Simulation summary

Crystal; Case; Theory; Remark; Result
COOH adsorbate on Ru(0001) predosed with 2.9 tmm per square nanometre; 1.02 nm² cell, tmm: trimethylenemethane; RPBE//rev-vdW-DF2; the same calculation in rev-vdW-DF2 missed its lab check on clean surfaces; "formation energy w.r.t. H₂O(g) + CH₄(g) + H₂(g) 2.80 eV; E_ads − E_ads(clean surface), positive if weaker 0.93 eV"
cyclic adsorbate cyclo[CH(O)CHCH₂CH₂CHCH] on an Ir(100) slab; -; optB88-vdW//rev-vdW-DF2; the same calculation in rev-vdW-DF2 missed its lab check; formation energy w.r.t. H₂O(g) + CH₄(g) + H₂(g) 4.32 eV